* polar Pca2₁ HfO2 with cation-site fractions of 12.5% Y and 6.25% Mo, stress-free, one quasi-random Hf26Y4Mo2O64 cell, uniform polarization reversal with oxygen crossing the cation planes, through Pbcm: HSE06 on r2SCAN+rVV10 geometries calculated band gap (at the transition state) 2.4 eV
* rock salt AlN with Be on 12.5% of the cation sites and Ti on 12.5% of the cation sites, stress-free, one quasi-random Al36Be6Ti6N48 cell: HSE06 on r2SCAN+rVV10 geometries (remark: this method missed its lab check) calculated band gap (counting any defect levels) 2.5 eV
* polar orthorhombic (Pca21) Hf0.5Zr0.5O2 with Al on 6.25% of the cation sites and Cl on 3.12% of the anion sites, stress-free, one quasi-random Hf15Zr15Al2O62Cl2 cell, uniform polarization reversal with oxygen crossing the cation planes, through Pbcm: HSE06 on r2SCAN+rVV10 geometries calculated band gap (at the transition state) 5.4 eV
* AbBcA BaCcB-stacked bilayer In2S3 (α-In2Se3 structure) with the tetrahedral sides facing outward, at +4% biaxial strain, sites lettered from the bottom, anions in capitals: HSE06 on r2SCAN+rVV10 geometries (remark: not checked against measurements) calculated band gap 1.4 eV
* Ca-Hf co-doped h-BN-like GaN (8.33% Ca, 8.33% Hf of cation sites), constrained to be planar, clamped to the wurtzite phase's (0001) plane at +2% biaxial strain, one quasi-random Ga40Ca4Hf4N48 cell: HSE06 on r2SCAN+rVV10 geometries (remark: this method missed its lab check) calculated band gap (counting any defect levels) 2.5 eV
* ZrO2 (Pca2₁) doped with Sn at 6.25% of the cation sublattice, (001) film at +2% biaxial strain, one quasi-random Zr30Sn2O64 cell, lowest unconstrained path found for polarization reversal in 32 formula units: HSE06 on r2SCAN+rVV10 geometries calculated band gap (at the transition state) 5.4 eV
* Mg/Sn co-doped rocksalt AlN with 8.33% Mg and 8.33% Sn on the cation sites, stress-free, one quasi-random Al40Mg4Sn4N48 cell: HSE06 on r2SCAN+rVV10 geometries (remark: this method missed its lab check) calculated band gap (counting any defect levels) 4.7 eV
* tetragonal (P42/nmc) ZrO2 with Nd on 6.25% of the cation sites and compensating vacancies on 1.56% of the O sites, clamped to the polar phase's (111) plane at +2% biaxial strain, in its own lowest orientation, one quasi-random Zr30Nd2O63 cell: HSE06 on r2SCAN+rVV10 geometries (remark: not checked against measurements; the tetragonal cell is distorted, and is tetragonal only on average; 4f levels left out) calculated band gap (counting any defect levels) 5.5 eV
* Ca-doped rock-salt BaO (1 Ca replacing Ba in 16 formula units), stress-free, space group R3m: DD-PBE0 on r2SCAN+rVV10 geometries (remark: not checked against measurements) calculated band gap 3.9 eV
* 4L GaSe (AbbA/BccB/CbbC/BaaB), sites lettered from the bottom, anions in capitals: HSE06 on r2SCAN+rVV10 geometries (remark: not checked against measurements) calculated band gap 2.1 eV
* perovskite compound KTaO3, (111) film at 0% biaxial strain, space group Pm-3m: r2SCAN+rVV10 (remark: not checked against measurements) calculated band gap 2.6 eV
* zinc blende GaN with Be on 16.7% of the cation sites and Hf on 16.7% of the cation sites, stress-free, one quasi-random Ga32Be8Hf8N48 cell: r2SCAN meta-GGA (remark: the same calculation in HSE06 missed its lab check) calculated band gap (counting any defect levels) 2.7 eV
* wurtzite GaN co-doped with Li (16.7% of cation sites) and Ta (16.7% of cation sites), stress-free, one quasi-random Ga32Li8Ta8N48 cell: HSE06 hybrid DFT (remark: this method missed its lab check) calculated band gap (counting any defect levels) 1.5 eV
* zinc blende Zn0.67Mg0.33O doped with Zr on 2.08% of cation sites, charge-compensated by cation vacancies on 2.08% of cation sites, stress-free, one quasi-random Zn30Mg16ZrO48 cell: HSE06 on r2SCAN+rVV10 geometries (remark: this method missed its lab check) calculated band gap (counting any defect levels) 2.8 eV
* P42/nmc-phase HfO2 whose cation sites are 3.12% Al and whose anion sites are 1.56% H, stress-free, one quasi-random Hf31AlO63H cell: HSE06 hybrid DFT (remark: not checked against measurements; the tetragonal cell is distorted, and is tetragonal only on average) calculated band gap (counting any defect levels) 6.0 eV
* Hf0.5Zr0.5O2 in the orthorhombic Pbcn structure with 9.38% Sc and 9.38% V substitution on the cation sublattice, stress-free, one quasi-random Hf13Zr13Sc3V3O64 cell: HSE06 on r2SCAN+rVV10 geometries (remark: not checked against measurements) calculated band gap (counting any defect levels) 3.6 eV
* wurtzite GaN co-doped with Sr (12.5% of cation sites) and Ge (12.5% of cation sites), stress-free, one quasi-random Ga36Sr6Ge6N48 cell, uniform polarization reversal through the layered hexagonal structure: HSE06 on r2SCAN+rVV10 geometries calculated band gap (at the transition state) 1.9 eV
* 6-layer WSe2 stack with AbA CaC AbA BcB AbA BcB stacking, sites lettered from the bottom, anions in capitals: HSE06 on r2SCAN+rVV10 geometries (remark: not checked against measurements) calculated band gap 1.6 eV
* antipolar orthorhombic Pbca ZrO2 with a beryllium cation fraction of 3.12% and a compensating oxygen-vacancy concentration of 1.56% of O sites, clamped to the polar phase's (001) plane at -2% biaxial strain, in its own lowest orientation, one quasi-random Zr31BeO63 cell: HSE06 on r2SCAN+rVV10 geometries (remark: not checked against measurements) calculated band gap (counting any defect levels) 5.3 eV
* Pca2₁ HfO2 with 18.8% Ho on cation sites, compensated by vacancies on 4.69% of O sites, stress-free, one quasi-random Hf26Ho6O61 cell: r2SCAN meta-GGA (remark: not checked against measurements; the polar phase is strongly distorted; 4f levels left out) calculated band gap (counting any defect levels) 4.4 eV
* Gd-doped orthorhombic Pbcn HfO2 with 6.25% of cation sites doped and charge-compensating O vacancies on 1.56% of O sites, clamped to the polar phase's (111) plane at +2% biaxial strain, in its own lowest orientation, one quasi-random Hf30Gd2O63 cell: GGA-PBEsol (remark: not checked against measurements; 4f levels left out) calculated band gap (counting any defect levels) 3.6 eV
* rock salt AlN with Li on 16.7% of the cation sites and P on 16.7% of the cation sites, stress-free, one quasi-random Al32Li8P8N48 cell: HSE06 on r2SCAN+rVV10 geometries (remark: this method missed its lab check) calculated band gap (counting any defect levels) 3.5 eV
* polar orthorhombic (Pca21) ZrO2 with La on 3.12% of the cation sites and Cl on 1.56% of the anion sites, stress-free, one quasi-random Zr31LaO63Cl cell, uniform polarization reversal through the tetragonal structure: HSE06 on r2SCAN+rVV10 geometries calculated band gap (at the transition state) 5.6 eV
* antipolar orthorhombic (Pbca) ZrO2 with Se on 3.12% of the anion sites, stress-free, Zr32O62Se2 cell: HSE06 on r2SCAN+rVV10 geometries (remark: not checked against measurements) calculated band gap (counting any defect levels) 3.0 eV
* Ruddlesden-Popper Sr5Ti4O13 with 2 La for Sr and 2 Na for Sr in 2 formula units, lowest arrangement found, stress-free, space group P1: DD-PBE0 on r2SCAN+rVV10 geometries (remark: not checked against measurements; its symmetry isn't settled) calculated band gap 3.6 eV
* wurtzite GaN co-doped with Mg (12.5% of cation sites) and Ge (12.5% of cation sites), stress-free, one quasi-random Ga36Mg6Ge6N48 cell, uniform polarization reversal through the layered hexagonal structure: HSE06 on r2SCAN+rVV10 geometries calculated band gap (at the transition state) 2.4 eV
* tetragonal (P42/nmc) Hf0.5Zr0.5O2 with Sr on 3.12% of the cation sites and compensating vacancies on 1.56% of the O sites, clamped to the polar phase's (111) plane at -1% biaxial strain, in its own lowest orientation, one quasi-random Zr16Hf15SrO63 cell: DFT-LDA (remark: not checked against measurements; the tetragonal cell is distorted, and is tetragonal only on average) calculated band gap (counting any defect levels) 3.9 eV
* wurtzite Al0.67Sc0.33N with Zn on 2.08% of the cation sites and Ti on 2.08% of the cation sites, stress-free, one quasi-random Al30Sc16TiZnN48 cell, uniform polarization reversal through the layered hexagonal structure: HSE06 on r2SCAN+rVV10 geometries calculated band gap (at the transition state) 2.8 eV
* P42/nmc-phase HfO2 whose cation sites are 6.25% La and whose anion sites are 3.12% H, stress-free, one quasi-random Hf30La2O62H2 cell: r2SCAN+rVV10 (remark: not checked against measurements; the tetragonal cell is distorted, and is tetragonal only on average) calculated band gap (counting any defect levels) 4.6 eV
* anatase-phase TiO2/GeO2 superlattice with (001) interfaces, 5 and 1 cation planes in turn, stress-free, space group I-4m2: GGA-PBEsol (remark: not checked against measurements) calculated band gap 2.0 eV
* zinc blende AlN with Be on 16.7% of the cation sites and Zr on 16.7% of the cation sites, stress-free, one quasi-random Al32Be8Zr8N48 cell: r2SCAN meta-GGA (remark: the same calculation in HSE06 missed its lab check) calculated band gap (counting any defect levels) 2.8 eV
* HfO2 in the orthorhombic Pbcn structure with 6.25% Al and 6.25% Nb substitution on the cation sublattice, clamped to the polar phase's (001) plane at 0% biaxial strain, in its own lowest orientation, one quasi-random Hf28Al2Nb2O64 cell: r2SCAN+rVV10 (remark: not checked against measurements) calculated band gap (counting any defect levels) 3.8 eV